[r2SCAN+U] TiTa2O6 (P42/mnm): u_rms of Ti along c at 298 K = 0.068 angstrom, √⟨u_⊥c²⟩ of Ti at 298 K = 0.066 angstrom, u_rms of Ta along c at 298 K = 0.063 angstrom, √⟨u_⊥c²⟩ of Ta at 298 K = 0.068 angstrom, u_rms of O along c at 298 K = 0.074 angstrom, √⟨u_⊥c²⟩ of O at 298 K = 0.079 angstrom
[r2SCAN+U] CaMnP2O7 (calcium manganese diphosphate) (P-1, triclinic): root-mean-square displacement of phosphorus atoms along a at 298 K = 0.072 angstrom, √⟨u_b²⟩ of P at 298 K = 0.079 angstrom, u_rms of P along c at 298 K = 0.070 angstrom, root-mean-square displacement of oxygen atoms along a at 298 K = 0.095 angstrom, √⟨u_b²⟩ of O at 298 K = 0.103 angstrom, u_rms of O along c at 298 K = 0.092 angstrom
[DFT (r2SCAN)] double perovskite strontium copper tellurate: u_rms of Sr along c at 298 K = 0.096 angstrom, √⟨u_⊥c²⟩ of Sr at 298 K = 0.082 angstrom, u_rms of Cu along c at 298 K = 0.091 angstrom, √⟨u_⊥c²⟩ of Cu at 298 K = 0.063 angstrom, u_rms of Te along c at 298 K = 0.064 angstrom, √⟨u_⊥c²⟩ of Te at 298 K = 0.056 angstrom
[r2SCAN+rVV10] Ba3LaYS6 (R-3c, rhombohedral): u_rms of S along c at 298 K = 0.095 angstrom, √⟨u_⊥c²⟩ of S at 298 K = 0.105 angstrom
[r2SCAN+rVV10] CoGeTe3 (R-3): u_rms of Co along c at 298 K = 0.131 angstrom, √⟨u_⊥c²⟩ of Co at 298 K = 0.078 angstrom, u_rms of Ge along c at 298 K = 0.176 angstrom, √⟨u_⊥c²⟩ of Ge at 298 K = 0.088 angstrom, u_rms of Te along c at 298 K = 0.130 angstrom, √⟨u_⊥c²⟩ of Te at 298 K = 0.091 angstrom
[r2SCAN+rVV10] SiSe2 (silicon(IV) selenide) (P2_1/c, monoclinic): root-mean-square displacement of silicon atoms along a at 298 K = 0.149 angstrom, √⟨u_b²⟩ of Si at 298 K = 0.131 angstrom, u_rms of Si along c at 298 K = 0.112 angstrom, root-mean-square displacement of selenium atoms along a at 298 K = 0.159 angstrom, √⟨u_b²⟩ of Se at 298 K = 0.141 angstrom, u_rms of Se along c at 298 K = 0.133 angstrom
[DFT (r2SCAN)] Sr2SnSe3F2 (Pnma, orthorhombic): root-mean-square displacement of selenium atoms along a at 298 K = 0.107 angstrom, √⟨u_b²⟩ of Se at 298 K = 0.131 angstrom, u_rms of Se along c at 298 K = 0.108 angstrom, root-mean-square displacement of fluorine atoms along a at 298 K = 0.113 angstrom, √⟨u_b²⟩ of F at 298 K = 0.108 angstrom, u_rms of F along c at 298 K = 0.111 angstrom
[r2SCAN+U] MgCrBO4 (Pnma): root-mean-square displacement of boron atoms along a at 298 K = 0.065 angstrom, √⟨u_b²⟩ of B at 298 K = 0.062 angstrom, u_rms of B along c at 298 K = 0.055 angstrom, root-mean-square displacement of oxygen atoms along a at 298 K = 0.066 angstrom, √⟨u_b²⟩ of O at 298 K = 0.062 angstrom, u_rms of O along c at 298 K = 0.060 angstrom
[r2SCAN+rVV10] orthorhombic GeS (Pnma): root-mean-square displacement of germanium atoms along a at 298 K = 0.118 angstrom, √⟨u_b²⟩ of Ge at 298 K = 0.104 angstrom, u_rms of Ge along c at 298 K = 0.125 angstrom, root-mean-square displacement of sulfur atoms along a at 298 K = 0.114 angstrom, √⟨u_b²⟩ of S at 298 K = 0.097 angstrom, u_rms of S along c at 298 K = 0.121 angstrom
[r2SCAN+U] Mg14ZnNiO16 (P4/mmm, tetragonal): u_rms of Mg along c at 298 K = 0.063 angstrom, √⟨u_⊥c²⟩ of Mg at 298 K = 0.063 angstrom, u_rms of Zn along c at 298 K = 0.064 angstrom, √⟨u_⊥c²⟩ of Zn at 298 K = 0.067 angstrom, u_rms of Ni along c at 298 K = 0.058 angstrom, √⟨u_⊥c²⟩ of Ni at 298 K = 0.059 angstrom
[DFT (r2SCAN)] chalcopyrite BeSnP2: u_rms of Be along c at 298 K = 0.091 angstrom, √⟨u_⊥c²⟩ of Be at 298 K = 0.092 angstrom, u_rms of Sn along c at 298 K = 0.081 angstrom, √⟨u_⊥c²⟩ of Sn at 298 K = 0.080 angstrom, u_rms of P along c at 298 K = 0.080 angstrom, √⟨u_⊥c²⟩ of P at 298 K = 0.080 angstrom
[DFT (r2SCAN)] HoAsSe (Pnma, orthorhombic): root-mean-square displacement of holmium atoms along a at 298 K = 0.083 angstrom, √⟨u_b²⟩ of Ho at 298 K = 0.072 angstrom, u_rms of Ho along c at 298 K = 0.072 angstrom, root-mean-square displacement of arsenic atoms along a at 298 K = 0.084 angstrom, √⟨u_b²⟩ of As at 298 K = 0.083 angstrom, u_rms of As along c at 298 K = 0.080 angstrom
[r2SCAN+rVV10] AgGaSe2 (P-4m2): u_rms of Ag along c at 298 K = 0.163 angstrom, √⟨u_⊥c²⟩ of Ag at 298 K = 0.219 angstrom, u_rms of Ga along c at 298 K = 0.126 angstrom, √⟨u_⊥c²⟩ of Ga at 298 K = 0.114 angstrom, u_rms of Se along c at 298 K = 0.122 angstrom, √⟨u_⊥c²⟩ of Se at 298 K = 0.136 angstrom
[DFT (r2SCAN)] BaAg5 (P6/mmm, hexagonal): u_rms of Ba along c at 298 K = 0.146 angstrom, √⟨u_⊥c²⟩ of Ba at 298 K = 0.118 angstrom, u_rms of Ag along c at 298 K = 0.102 angstrom, √⟨u_⊥c²⟩ of Ag at 298 K = 0.124 angstrom
[DFT (r2SCAN)] RhSn2 (Cmce, orthorhombic): root-mean-square displacement of rhodium atoms along a at 298 K = 0.072 angstrom, √⟨u_b²⟩ of Rh at 298 K = 0.079 angstrom, u_rms of Rh along c at 298 K = 0.079 angstrom, root-mean-square displacement of tin atoms along a at 298 K = 0.082 angstrom, √⟨u_b²⟩ of Sn at 298 K = 0.078 angstrom, u_rms of Sn along c at 298 K = 0.078 angstrom
[DFT (r2SCAN)] Rb2PO3F (dirubidium monofluorophosphate) (Pnma, orthorhombic): root-mean-square displacement of oxygen atoms along a at 298 K = 0.203 angstrom, √⟨u_b²⟩ of O at 298 K = 0.161 angstrom, u_rms of O along c at 298 K = 0.158 angstrom, root-mean-square displacement of fluorine atoms along a at 298 K = 0.115 angstrom, √⟨u_b²⟩ of F at 298 K = 0.282 angstrom, u_rms of F along c at 298 K = 0.189 angstrom
[DFT (r2SCAN)] SrMgO2 (Pnma, orthorhombic): root-mean-square displacement of oxygen atoms along a at 298 K = 0.091 angstrom, √⟨u_b²⟩ of O at 298 K = 0.080 angstrom, u_rms of O along c at 298 K = 0.082 angstrom
[DFT (r2SCAN)] LaMn2SiN (Cmcm, orthorhombic): root-mean-square displacement of lanthanum atoms along a at 298 K = 0.069 angstrom, √⟨u_b²⟩ of La at 298 K = 0.066 angstrom, u_rms of La along c at 298 K = 0.072 angstrom, root-mean-square displacement of manganese atoms along a at 298 K = 0.075 angstrom, √⟨u_b²⟩ of Mn at 298 K = 0.069 angstrom, u_rms of Mn along c at 298 K = 0.070 angstrom
[DFT (r2SCAN)] ordered Mg0.5Hg0.5S (P3m1, trigonal): u_rms of Mg along c at 298 K = 0.130 angstrom, √⟨u_⊥c²⟩ of Mg at 298 K = 0.120 angstrom, u_rms of Hg along c at 298 K = 0.163 angstrom, √⟨u_⊥c²⟩ of Hg at 298 K = 0.175 angstrom, u_rms of S along c at 298 K = 0.122 angstrom, √⟨u_⊥c²⟩ of S at 298 K = 0.125 angstrom
[r2SCAN+rVV10] LaAgSe2 (P21/c): root-mean-square displacement of silver atoms along a at 298 K = 0.129 angstrom, √⟨u_b²⟩ of Ag at 298 K = 0.130 angstrom, u_rms of Ag along c at 298 K = 0.140 angstrom, root-mean-square displacement of lanthanum atoms along a at 298 K = 0.103 angstrom, √⟨u_b²⟩ of La at 298 K = 0.091 angstrom, u_rms of La along c at 298 K = 0.095 angstrom
[DFT (r2SCAN)] ordered Hf0.75Zr0.25O2 (P-1, triclinic): root-mean-square displacement of oxygen atoms along a at 298 K = 0.070 angstrom, √⟨u_b²⟩ of O at 298 K = 0.071 angstrom, u_rms of O along c at 298 K = 0.073 angstrom
[r2SCAN+U] Ni2SiO4 (Pnma): root-mean-square displacement of nickel atoms along a at 298 K = 0.066 angstrom, √⟨u_b²⟩ of Ni at 298 K = 0.065 angstrom, u_rms of Ni along c at 298 K = 0.064 angstrom, root-mean-square displacement of silicon atoms along a at 298 K = 0.062 angstrom, √⟨u_b²⟩ of Si at 298 K = 0.061 angstrom, u_rms of Si along c at 298 K = 0.053 angstrom
[r2SCAN+U] ZnMnAsO6 (P-31c, trigonal): u_rms of O along c at 298 K = 0.083 angstrom, √⟨u_⊥c²⟩ of O at 298 K = 0.075 angstrom
[r2SCAN+rVV10] Al2TeSe4 (I4/m): u_rms of Al along c at 298 K = 0.086 angstrom, √⟨u_⊥c²⟩ of Al at 298 K = 0.113 angstrom, u_rms of Te along c at 298 K = 0.096 angstrom, √⟨u_⊥c²⟩ of Te at 298 K = 0.116 angstrom, u_rms of Se along c at 298 K = 0.098 angstrom, √⟨u_⊥c²⟩ of Se at 298 K = 0.106 angstrom
[r2SCAN+rVV10] C16H12N2O2 (P-1, triclinic): root-mean-square displacement of carbon atoms along a at 298 K = 0.169 angstrom, √⟨u_b²⟩ of C at 298 K = 0.158 angstrom, u_rms of C along c at 298 K = 0.159 angstrom, root-mean-square displacement of hydrogen atoms along a at 298 K = 0.221 angstrom, √⟨u_b²⟩ of H at 298 K = 0.214 angstrom, u_rms of H along c at 298 K = 0.230 angstrom
[r2SCAN+U] MgZnMnO4 (Imma, orthorhombic): root-mean-square displacement of magnesium atoms along a at 298 K = 0.068 angstrom, √⟨u_b²⟩ of Mg at 298 K = 0.066 angstrom, u_rms of Mg along c at 298 K = 0.070 angstrom, root-mean-square displacement of zinc atoms along a at 298 K = 0.066 angstrom, √⟨u_b²⟩ of Zn at 298 K = 0.082 angstrom, u_rms of Zn along c at 298 K = 0.069 angstrom
[DFT (r2SCAN)] Ca2RhSnO6 (P21/c): root-mean-square displacement of tin atoms along a at 298 K = 0.056 angstrom, √⟨u_b²⟩ of Sn at 298 K = 0.055 angstrom, u_rms of Sn along c at 298 K = 0.057 angstrom, root-mean-square displacement of oxygen atoms along a at 298 K = 0.078 angstrom, √⟨u_b²⟩ of O at 298 K = 0.080 angstrom, u_rms of O along c at 298 K = 0.082 angstrom
[DFT (r2SCAN)] Y2MnScS6 (P2_1/c, monoclinic): root-mean-square displacement of yttrium atoms along a at 298 K = 0.097 angstrom, √⟨u_b²⟩ of Y at 298 K = 0.081 angstrom, u_rms of Y along c at 298 K = 0.112 angstrom, root-mean-square displacement of manganese atoms along a at 298 K = 0.088 angstrom, √⟨u_b²⟩ of Mn at 298 K = 0.096 angstrom, u_rms of Mn along c at 298 K = 0.087 angstrom
[r2SCAN+U] Ba3Co3(TeO6)(PO4)2 (P321, trigonal): u_rms of Te along c at 298 K = 0.068 angstrom, √⟨u_⊥c²⟩ of Te at 298 K = 0.090 angstrom, u_rms of O along c at 298 K = 0.107 angstrom, √⟨u_⊥c²⟩ of O at 298 K = 0.119 angstrom
[DFT (r2SCAN)] NaNd2OsO6 (P2_1/c, monoclinic): root-mean-square displacement of sodium atoms along a at 298 K = 0.087 angstrom, √⟨u_b²⟩ of Na at 298 K = 0.085 angstrom, u_rms of Na along c at 298 K = 0.082 angstrom, root-mean-square displacement of neodymium atoms along a at 298 K = 0.077 angstrom, √⟨u_b²⟩ of Nd at 298 K = 0.068 angstrom, u_rms of Nd along c at 298 K = 0.077 angstrom
[DFT (r2SCAN)] BaCaAl4O8 (Imm2): root-mean-square displacement of aluminum atoms along a at 298 K = 0.071 angstrom, √⟨u_b²⟩ of Al at 298 K = 0.066 angstrom, u_rms of Al along c at 298 K = 0.068 angstrom, root-mean-square displacement of oxygen atoms along a at 298 K = 0.092 angstrom, √⟨u_b²⟩ of O at 298 K = 0.085 angstrom, u_rms of O along c at 298 K = 0.087 angstrom
[r2SCAN+rVV10] ZrS2 (zirconium disulphide) (P6_3mc, hexagonal): u_rms of Zr along c at 298 K = 0.126 angstrom, √⟨u_⊥c²⟩ of Zr at 298 K = 0.076 angstrom, u_rms of S along c at 298 K = 0.089 angstrom, √⟨u_⊥c²⟩ of S at 298 K = 0.084 angstrom